First-principles data

## amorphous HfO$_{2}$ (6.7 F nm⁻²), reaction Hf(OCH3)3* + F* → Hf vacancy + HfF(OCH3)3(g) at a top Hf atom (originally bonded to 5 F and 1 O), surface unit cell of 1.19 nm²
HSE06-D3(BJ)//r2SCAN+rVV10 results
remark: not checked against measurements; one patch of a glass that a learned potential made; the surface is metastable, as it has a lower form
energy cost of releasing the etch product from the surface into the gas phase: 4.93 eV

## α-AlF$_{3}$(11-20), reaction Al(Me2amd)* + 2 F* → Al vacancy + AlF2(Me2amd)(g) (Me2amd = N,N'-dimethylacetamidinate) at a top Al atom (originally bonded to 5 F), surface unit cell of 1.39 nm²
ωB97M-V//r2SCAN+rVV10 results
remark: not checked against measurements
energy cost of releasing the etch product from the surface into the gas phase: 4.62 eV

## amorphous Al$_{2}$O$_{3}$ (7.2 F nm⁻²), reaction Al(Me2amd)3* → Al vacancy + Al(Me2amd)3(g) (Me2amd = N,N'-dimethylacetamidinate) at a top Al atom (originally bonded to 2 O and 2 F), surface unit cell of 1.11 nm²
RPBE//r2SCAN+rVV10 results
remark: not checked against measurements; crowded by its periodic images; one patch of a glass that a learned potential made; the surface is metastable, as it has a lower form
energy cost of releasing the etch product from the surface into the gas phase: -0.20 eV